Calculated properties

Within DD-r2SCANH, Sr3CaZr4O12 (space group Pm) is found to have a strong-absorption onset (α = 10 μm⁻¹) of 6.611 eV, an optical reflectivity at a wavelength of 589 nm of 10.29 %, a real refractive index (589 nm) of 1.944, an extinction coefficient at 589 nm of 0.000, a real refractive index (193 nm) of 2.544 and an extinction coefficient at 193 nm of 0.057.
A neutral missing oxygen atom (V_O) (next to 2 Ru) in Ba4TaRu3O12 (space group R-3m) (40-atom host supercell, chemical potentials taken from the elemental phases) was studied in DFT (PBEsol), where its formation energy E_f equals 3.56 eV.
Within r2SCAN+rVV10, the (11-20) face of Pb5Se2Te3 (space group R-3m) (8.9 Å thick layer) is found to have an ionization potential of 4.90 eV.
Within DFT (r2SCAN), W2TiMoSi4 (space group Pmm2) is found to have a unit cell dimension a of 3.150 Å, a unit-cell edge length b of 7.372 Å and a c lattice constant of 10.18 Å.